DFT results

PBEsol on rescaled r2SCAN geometries predicts that a free-standing 0.99 nm thick (010) film of ZrSi2 (Cmcm) (6 atomic layers, both faces Si-terminated and cut 2.14 Å above the next Zr layer) has a density of states at the Fermi level of 0.953 states/(eV atom).
PW6B95-D3(BJ)//ωB97X-D3(BJ) predicts that the pre-reactive complex for gas-phase ligand exchange between WH2Cl3 and SiH4 to form WH3Cl2 and SiH3Cl (doublet) (remark: not checked against measurements; a structure keeps a stray imaginary mode; strong spin-orbit coupling is left out) has an enthalpy at 298 K relative to the separated reactants of -17.8 kJ/mol.